First-principles data

At the r²SCAN level, diffusion of the Al self-interstitial along the Σ5 (210)[001] symmetric tilt grain boundary in L12 Al3Sc (remark: not checked against measurements) shows a defect formation energy at the boundary minus that of the same defect in bulk Al3Sc of -2.58 eV.